We ran transition-state theory on r2SCAN+rVV10 on the reaction Ru(cymene)(chd) → Ru(chd)* + cymene* (Ru(cymene)(chd) = (1,3-cyclohexadiene)(p-cymene)ruthenium) at a full inhibitor layer of acetylacetone (enol) (bound by Hacac → C5H7O2* + ½ H2; 3.4 per nm²) on pristine TiN(100) (supercell area 1.78 nm², p_gas = 10 Pa) (remark: not checked against measurements; a structure isn't fully relaxed; a surface atom is drawn up, over an unknown barrier; from a constrained structure, not a true saddle; its electronic state is in doubt; the final products' energy is unknown; the top may be a constrained point on the way into the layer; with estimated vibrations) and found that its log10 of net reaction events per site per second at 150 °C, disregarding competing reactions is -83.3, its log10 of net reaction events per site per second at 250 °C, disregarding competing reactions is -67.9 and its log10 of net reaction events per site per second at 350 °C, disregarding competing reactions is -57.4.